At the r2SCAN+rVV10 level, the band of the antisymmetric Si-O stretch of O bonded to C and Si (mixed with the O-C stretch of CH3 bonded to O; one mode per cell) at the reacting site after the step O-H* + SiPh(OMe)3 → O-SiPh(OMe)2* + MeOH on (101) surface of α-cristobalite SiO$_{2}$ with 4.9 Q³ silanols/nm² (1.6 nm² cell) (remark: not checked against measurements; the product may have lower forms) shows an I$_{IR}$ per cell (E ⊥ surface) of 0.9 km/mol.